Calculations on Li2BeH4 [P21/c, #14] with a fit to the RPA's screening (on r²SCAN's bands) yield an inverse range of the screening of 1.18 Å⁻¹.
Calculations on Rb3BP2 [C2/c, #15] with a fit to the RPA's screening (on r²SCAN's bands) yield an inverse range of the screening of 1.13 Å⁻¹.
Calculations on CuBe2AlSe4 [Pc, #7] with a fit to the RPA's screening (on r²SCAN's bands) yield an inverse range of the screening of 1.25 Å⁻¹.
Calculations on Bi2TeO6 [P21/c] with a fit to the RPA's screening (on r²SCAN's bands) yield an inverse range of the screening of 1.38 Å⁻¹.